Simulation summary

When MgMoN2 (space group P63/mmc) is calculated with r2SCAN+rVV10, the bulk modulus is 269 GPa.
We ran r²SCAN on ReV3 (space group Fm-3m, no. 225) and found that its bulk modulus is 248 GPa.
When Nb2Sr3O8 (space group R-3, no. 148) is calculated with HSE06, the calculated direct gap E_g^dir is 6.25 eV.
When Pd5Te (space group C2/m, no. 12) is calculated with r2SCAN+rVV10, the volumetric mass density is 11.43 g/cm³, the ΔE vs. competing phases is -15 meV/atom, the cohesive energy (E_coh) is 4.34 eV/atom and the Fermi-level density of states is 0.52 per eV per atom.
When Al2TeSe4 (space group I4/m, no. 87) is calculated with r2SCAN+rVV10, the cell volume per atom is 25.9 Å³/atom.
When Al2InN3 (space group Cmc21, no. 36) is calculated with G0W0 with spin-orbit coupling, the calculated band gap is 3.91 eV.
We ran derived from AMSET without the carriers' screening of phonons (r2SCAN's bands fitted to HSE06's, with spin-orbit coupling), and from the phonons' Boltzmann equation (r2SCAN) on Ga2SiS (space group I-42d) and found that its maximum p-type thermoelectric figure of merit at 600 K (κ_L scaled from 300 K) is 0.406.
When chalcopyrite SnBeAs2 (temperature: 900, bands: hse06, carriers: holes, doping: 19) is calculated with AMSET without the carriers' screening of phonons (r2SCAN's bands fitted to HSE06's, without spin-orbit coupling), the AMSET thermopower at 900 K for 10¹⁹ cm⁻³ hole doping is 440 uV/K, the AMSET power factor S²σ at optimal hole doping at 900 K is 72.1 μW/(cm K²), the AMSET best-axis power factor S²σ at optimal hole doping at 900 K is 73.3 μW/(cm K²), the best-to-worst-axis S²σ ratio at 900 K from AMSET, at the hole concentration that maximises the best-axis S²σ is 1.0 and the dimensionless figure of merit at 900 K, optimized over hole concentration, for an assumed phonon thermal conductivity is 2.16.
When FeBiO (space group P2/c, no. 13) is calculated with r2SCAN+rVV10, the bandwidth of hyperbolic dispersion is 0.00 eV, the CIE 1976 a,b chroma is 3, the L* is 89, the a* is 0.00, the color coordinate b* is 3 and the plasma energy (minimum over polarisation directions) is 1.77 eV.
We ran r2SCAN+U on FeMnY2O6 (space group P21/c, no. 14) and found that its magnetic moment per atom is 0.00 μB/atom.
When GaLa3Te2 (space group Fddd, no. 70) is calculated with HSE06, the magnetic moment per atom is 0.00 μB/atom.
When Ga2BaO3S (space group Imm2, no. 44) is calculated with HSE06, the magnetic moment per atom is 0.00 μB/atom.